First-principles data

| Formula | Space group | Functional | Result |
|---|---|---|---|
| CaRh$_{4}$Sb$_{2}$ | P4$_{2}$/mnm | r2SCAN | Fermi-level density of states g(E$_{F}$) in the presence of SOC 0.60 per eV per atom |
| UCo$_{6}$Ge$_{6}$ | P6/mmm | r2SCAN | Fermi-level density of states g(E$_{F}$) in the presence of SOC 0.42 per eV per atom |
| Sr$_{3}$Au$_{2}$ | P4/mbm | r2SCAN | Fermi-level density of states g(E$_{F}$) in the presence of SOC 0.73 per eV per atom |
| ZrMnIr2 | P4/mmm | r2SCAN | Fermi-level density of states g(E$_{F}$) in the presence of SOC 0.29 per eV per atom; atomisation energy per atom including spin-orbit effects 6.16 eV atom⁻¹ |